r²SCAN gives triclinic SbAsS3 [P-1] a bulk modulus of 11 GPa.
r²SCAN predicts that Cu3GeO5 [P2/m] has a density of 6.16 g/cm³, an energy above competing phases of 50 meV/atom and a cohesive energy of 4.38 eV/atom.
r2SCAN+DMFT at 600 K with U = 6.8 eV and a fixed double counting, paramagnetic gives mackinawite (FeS) (u: 6.8, double counting: fixed, bands: r2scan, kelvin: 600) a paramagnet's gap by DMFT of 0.0 eV, a paramagnet's largest lasting local moment along one axis by DMFT of 0.76 μB and a largest instantaneous local moment along one axis by DMFT of 2.09 μB. In experiments on FeS (P-62c), the band gap is 0.1 eV (p-type).
r2SCAN+rVV10 gives a (213)-oriented surface of tetragonal Ga3In2Cu3P2S6 [I-42m] (remark: may be polar) a surface energy of 0.92 J/m2.
r²SCAN predicts that α-MoB2 [P6/mmm] has a net magnetic moment of 0.00 μB/atom.
r²SCAN gives the (01-11) surface of SrSi8 [P-3m1] a work function of 4.42 eV.
the learned potential PET-MAD, at its own relaxed structure and not DFT's gives trigonal Al3IrMo [P-3m1] a volume in a learned potential, at its own relaxed structure of 15.34 Å³ per atom, a formation energy in a learned potential, at its own relaxed structures of -0.574 eV per atom and an energy above rivals in a learned potential, at its own relaxed structures of 78 meV per atom.
r2SCAN+rVV10 gives triclinic Li2C2O4·8H2O [P-1] a bulk modulus of 30 GPa.
r²SCAN predicts that monoclinic AsF6B [P2_1/c] has a formation energy of -2.64 eV/atom.
r²SCAN predicts that monoclinic Ag2WMg [P2/m] has a density of 10.33 g/cm³, an energy above competing phases of 67 meV/atom, a cohesive energy of 3.91 eV/atom and a states at Fermi level of 0.34 per eV per atom.
r²SCAN predicts that a (010)-oriented surface of orthorhombic LiGe2P3 [Cmc2_1] has a surface energy of 0.56 J/m2.
r2SCAN+U gives monoclinic Tc3Cu2La2O10 [P2_1/c] a bulk modulus of 144 GPa.